DFT results

Task: estimate the GGA-PBE result for GeSi$_3$ (P2/m, #10).
Answer: unit cell dimension a 6.782 Å, lattice parameter b 3.922 Å and unit-cell edge length c 6.786 Å

Task: estimate the GGA-PBE result for the (0 1 0) facet of Nb-W-Mo compound NbWMo$_2$ (Cmmm, #65) (6.7 Å slab).
Answer: N(E) within ~0.2 eV of E$_F$ 0.986 states/eV per atom